First-principles data

Formula, Space group, System, Method, Result
LaRhGe, C2/m, -, PET-MAD-S 1.6 (machine-learned potential), ΔH_f -0.96 eV/atom
Li2LaYTe4, P2/m, "Na substituting for Li (site 2 of 2), 1 in 8", r2SCAN meta-GGA, "length of lattice vector a 7.605 Å; cell length b 4.470 Å; c 7.751 Å; ⟨d_NN⟩ (dopant site, 6-fold coordination) 3.130 Å; ΔV/V (per-atom volumes) 1.348 %"
Sc₄AgZn, P4/mmm, "(110)-oriented surface, 4.6 Å thick film", r2SCAN meta-GGA, "near-Fermi-level density of states (DOS, window half-width ≈ 0.2 eV) 1.026 states/eV per atom"
CaMgLa2, P4/mmm, -, r2SCAN+D3(BJ)-ATM, calculated bandgap 0.00 eV